First-principles data

a Si vacancy near the interface of SiO2 on Si(001) under 1.5% biaxial tension, 2.1 Å into the Si from interface 1, at a site bonded to 4 Si by HISS (remark: one site in one model; shallow levels aren't counted; the defect moves or rebonds away from this site; includes a wider rearrangement of the stack) -> energetically favored charge state with EF at the VBM of silicon 2 e, q(EF = EC), Si 0.00 e
an O vacancy near the interface of HfO2/SiO2 on Si(001), 1.1 Å into the amorphous HfO2 from interface 2, the first interface of SiO2 with HfO2, at a site bonded to 3 Hf by HSE06 (remark: one site in one model; shallow levels aren't counted; a lower structure may be missing) -> energetically favored charge state with EF at the VBM of silicon 2 e, q(EF = EC), Si 0.00 e